Calculated properties

Compound, Space group, Case, Method, Remark, Result
Co2NiCuAl4, P4/mmm, "V_Ni^{0} defect, periodic cell with 32 atoms", DFT-r2SCAN, -, mean outward NN displacement Δr around the defect -0.073 Å; largest displacement of a host atom 0.077 Å
In4Ga4SSe7, P1, "V_Ga^{0} defect (site 4 of 4), periodic cell with 32 atoms", r2SCAN+D3(BJ), -, mean outward NN displacement Δr around the defect -0.535 Å; largest displacement of a host atom 1.123 Å
NaAcFeH6, P3m1, "V_H^{0} defect (site 2 of 2), periodic cell with 27 atoms", DFT-r2SCAN, doubtful, mean outward NN displacement Δr around the defect 0.046 Å; largest displacement of a host atom 0.083 Å
Nb2Sn, I4/mmm, "V_Nb^{0} defect, periodic cell with 27 atoms", DFT-r2SCAN, -, mean outward NN displacement Δr around the defect -0.006 Å; largest displacement of a host atom 0.058 Å
Fe2CoSn, F-43m, "neutral Co-on-Sn antisite, 32-atom cell", DFT-PBEsol, -, mean outward NN displacement Δr around the defect -0.127 Å; largest displacement of a host atom 0.177 Å
W3MoSe6Te2, Imm2, "V_Se^{0} defect (next to 3 W), periodic cell with 24 atoms", r2SCAN+rVV10, -, mean outward NN displacement Δr around the defect -0.108 Å; largest displacement of a host atom 0.144 Å
ordered Hg0.375Zn0.625Te, Cm, "V_Zn^{0} defect (site 1 of 4), periodic cell with 32 atoms", DFT-r2SCAN, -, mean outward NN displacement Δr around the defect -0.113 Å; largest displacement of a host atom 0.221 Å
ordered Cs0.6Li0.4Br, Imm2, "V_Br^{0} defect (14-fold site), periodic cell with 30 atoms", DFT-HSE06, -, mean outward NN displacement Δr around the defect 0.013 Å; largest displacement of a host atom 0.049 Å
HfTi2O6, P1, "neutral O vacancy (site 1 of 6), 36-atom cell", DFT-HSE06, -, mean outward NN displacement Δr around the defect 0.576 Å; largest displacement of a host atom 1.107 Å
ordered GaP0.875As0.125, P1, "As_P^{0} defect (site 4 of 7), periodic cell with 32 atoms", DFT-r2SCAN, -, mean outward NN displacement Δr around the defect 0.060 Å; largest displacement of a host atom 0.066 Å
YBiO2F2, P-4m2, "V_F^{0} defect, periodic cell with 24 atoms", DFT-HSE06, -, mean outward NN displacement Δr around the defect -0.056 Å; largest displacement of a host atom 0.294 Å
Ga6AsSb5, R3, "V_Ga^{0} defect (site 2 of 4), periodic cell with 24 atoms", DFT-r2SCAN, -, mean outward NN displacement Δr around the defect -0.332 Å; largest displacement of a host atom 0.336 Å
NaBiHf2O6, R3, "V_O^{0} defect (2-fold site), periodic cell with 40 atoms", DFT-HSE06, -, mean outward NN displacement Δr around the defect 0.147 Å; largest displacement of a host atom 0.542 Å
In5GaP2As4, P3m1, "In_P^{0} defect (next to 4 In), periodic cell with 36 atoms", DFT-r2SCAN, -, mean outward NN displacement Δr around the defect 0.184 Å; largest displacement of a host atom 0.216 Å
Ca2Zn2SiGe, P-6m2, "V_Ca^{0} defect, periodic cell with 24 atoms", DFT-r2SCAN, -, mean outward NN displacement Δr around the defect -0.035 Å; largest displacement of a host atom 0.125 Å
YMnCo4, F-43m, "V_Co^{0} defect, periodic cell with 24 atoms", DFT-r2SCAN, doubtful: the result may have an error that comes from the set-up or the analysis, mean outward NN displacement Δr around the defect 0.039 Å
K3PdH5, P4/mbm, "V_Pd^{0} defect, periodic cell with 36 atoms", DFT-HSE06, doubtful: the result may have an error that comes from the set-up or the analysis, mean outward NN displacement Δr around the defect -0.607 Å
Ca2Mg3Au2Ga, Cm, "neutral Mg vacancy (next to 3 Au, 5 Ca and 4 Mg), 48-atom cell", DFT-r2SCAN, -, mean outward NN displacement Δr around the defect -0.012 Å; largest displacement of a host atom 0.183 Å
gersdorffite (NiAsS), P2_13, "V_S^{0} defect, periodic cell with 24 atoms", DFT-r2SCAN, -, mean outward NN displacement Δr around the defect -0.025 Å; largest displacement of a host atom 0.339 Å
Mo4SSe4Te3, Cm, "S_Mo^{0} defect (next to 2 Se and 4 Te), periodic cell with 24 atoms", r2SCAN+rVV10, -, mean outward NN displacement Δr around the defect 0.135 Å; largest displacement of a host atom 0.262 Å
NpIr2Si2, Cmme, "V_Si^{0} defect (4-fold site), periodic cell with 30 atoms", DFT-PBEsol, not the ground state, mean outward NN displacement Δr around the defect -0.577 Å; largest displacement of a host atom 0.585 Å
Ca6Pt5Au, Immm, "V_Ca^{0} defect (next to 2 Au, 6 Ca and 6 Pt), periodic cell with 24 atoms", DFT-r2SCAN, -, mean outward NN displacement Δr around the defect 0.051 Å; largest displacement of a host atom 0.879 Å
Au3In4Sn2, I-4m2, "V_Au^{0} defect (next to 4 In and 4 Sn), periodic cell with 45 atoms", DFT-r2SCAN, -, mean outward NN displacement Δr around the defect -0.165 Å; largest displacement of a host atom 0.184 Å
W2MoGe2Si4, I4mm, "V_Mo^{0} defect, periodic cell with 36 atoms", DFT-r2SCAN, -, mean outward NN displacement Δr around the defect -0.032 Å; largest displacement of a host atom 0.078 Å